| Formula | Space group | Functional | Remark | Energy of mixing from Sr2CrTaO6 and Ba2CrTaO6 in the I4/m structure [meV/atom] |
|---|---|---|---|---|
| BaSrCrTaO6 | F-43m | WC | not the ground state; doubtful: it includes the strain energy of another functional's geometry | 7.689 |